Computed values

p(2×2)-reconstructed Ge(100) slab (initially adsorbate-free, tilted dimers) with HCl added at an areal density of 3.1 nm⁻², recoil ejection of Cl from the surface, T = 0 K, cell area A = 1.28 nm², outward recoil ⊥ surface, outermost Cl bound to 1 surface Ge
functional: PBEsol on r2SCAN geometries
remark: the same calculation in r2SCAN missed its lab check on differences between elements' cohesive energies
ΔE for removal of neutral Cl to infinity (all atoms frozen): 3.88 eV

clean Mo(110) surface after addition of 14.3 F/nm², recoil ejection of F from the surface, topmost F, bonded to 2 Mo atoms of the slab, initial velocity along the outward normal, 0.84 nm² supercell, T = 0 K
functional: PBEsol on r2SCAN geometries
remark: the same calculation in r2SCAN missed its lab check on differences between elements' cohesive energies
ΔE for removal of neutral F to infinity (all atoms frozen): 5.45 eV

reconstructed bare monoclinic HfO2(001) with O then replaced by S at 11.4 per nm², recoil ejection of Hf from the surface, outward normal recoil of Hf (2 Hf-O, 5 Hf-S surface bonds, depth 1.36 Å below the top atom), cell area 1.06 nm², 0 K
functional: DFT (r2SCAN)
remark: not checked against measurements
ΔE for removal of neutral Hf to infinity (all atoms frozen): 17.71 eV

clean Cu(111) surface after addition of 9.1 H/nm², recoil ejection of H from the surface, topmost H, bonded to 3 Cu atoms of the slab, initial velocity along the outward normal, 0.66 nm² supercell, T = 0 K
functional: RPBE on r2SCAN geometries
remark: the same calculation in r2SCAN missed its lab check on differences between elements' cohesive energies
ΔE for removal of neutral H to infinity (all atoms frozen): 2.31 eV

Si0.5Ge0.5(100)-(2×1), with one H on each dimer atom, then modified (added O: 13.1 per nm²), recoil ejection of SiO2(OH)2 from the surface, kick along the outward normal to the group SiO2(OH)2 as a whole with ligands that it shared with its neighbours, which has 1 O-Ge and 1 O-Si bonds to the surface and whose Si lies 1.80 Å below the highest atom, 1.22 nm² cell at 0 K
functional: HSE06 on r2SCAN geometries
remark: not checked against measurements
frozen-geometry removal energy E_rem of neutral SiO2(OH)2: 10.21 eV

bare p(2×2) buckled-dimer (100) surface of silicon modified by adding 10.2 chlorine atoms per square nanometer, recoil ejection of Si from the surface, kick along the outward normal to the Si atom and not to its ligands, which has 1 Si-Si and 3 Si-Cl bonds to the surface or its ligands and lies 1.03 Å below the highest atom, 1.18 nm² cell at 0 K
functional: DFT (r2SCAN)
remark: this method missed its lab check on differences between elements' cohesive energies
ΔE for removal of neutral Si to infinity (all atoms frozen): 12.82 eV

reconstructed a-SiO2 surface with OH, further modified with 0.7 HCl per nm², recoil ejection of HCl from the surface, 1.45 nm² cell at 0 K, HCl (no covalent bonds to the surface, Cl 0.22 Å under the highest atom) kicked as a whole along the outward normal
functional: RPBE on r2SCAN geometries
remark: not checked against measurements; a learned potential made the glass
frozen-geometry removal energy E_rem of neutral HCl: 0.29 eV

pristine ruthenium (10-10) surface, recoil ejection of Ru from the surface, kick along the outward normal to the outermost Ru, 8 Ru-Ru bonds to the surface, 0.92 nm² cell at 0 K
functional: RPBE on r2SCAN geometries
remark: the same calculation in r2SCAN missed its lab check on differences between elements' cohesive energies
ΔE for removal of neutral Ru to infinity (all atoms frozen): 7.13 eV

initially bare α-Al2O3(0001), then modified (O replaced by 2 F: 5.1 per nm²), recoil ejection of AlF from the surface, kick along the outward normal to the group AlF as a whole, which has 2 Al-O and 2 Al-F bonds to the surface and whose Al lies 1.15 Å below the highest atom, 1.37 nm² cell at 0 K
functional: RPBE on r2SCAN geometries
remark: not checked against measurements
frozen-geometry removal energy E_rem of neutral AlF: 9.95 eV

hydroxylated monoclinic ZrO2(-111), with 2.3 terminal OH, 2.3 bridging OH and 2.3 H2O per nm², recoil ejection of H2O from the surface, kick along the outward normal to the group H2O as a whole, which has 1 O-Zr bond to the surface and whose O lies 0.23 Å below the highest atom, 1.33 nm² cell at 0 K
functional: PBEsol on r2SCAN geometries
remark: not checked against measurements
frozen-geometry removal energy E_rem of neutral H2O: 1.56 eV

clean Al(110) surface after addition of 8.9 O/nm², recoil ejection of O from the surface, topmost O, bonded to 2 Al atoms of the slab, initial velocity along the outward normal, 0.90 nm² supercell, T = 0 K
functional: RPBE on r2SCAN geometries
remark: the same calculation in r2SCAN missed its lab check on differences between elements' cohesive energies
ΔE for removal of neutral O to infinity (all atoms frozen): 8.05 eV

clean TiN(100) after substituting O for N at 5.6 nm⁻², recoil ejection of TiO from the surface, TiO (bridging ligands included) kicked normal to and out of the surface, 3 Ti-N, 1 Ti-O and 4 O-Ti bonds to the surface, Ti lying 0.27 Å below the top atom, 0.71 nm² lateral cell, 0 K
functional: PBEsol on r2SCAN geometries
remark: not checked against measurements
frozen-geometry removal energy E_rem of neutral TiO: 12.55 eV